DFT results

At the r²SCAN+rVV10 level, the (1-10) surface of SiC2H4F4 (P-1) shows an IP of 6.98 eV.

At the DFT (r2SCAN) level, the (001) surface plane of AgBa₃TeO₆Cl (P2₁/m, #11) shows an IP of 4.09 eV.

According to DFT (r2SCAN), the (001) surface plane of CrTlGeSeS₃ (P2₁/m, #11) has an IP of 4.20 eV.

According to DFT (r2SCAN), the (310) surface of MnGe2O6 (Pbcn) has an IP of 7.68 eV.